First-principles data

With vdW-DF3-opt2, we obtain for AgSbTeS (space group C2/m) a D_calc of 5.89 g/cm3.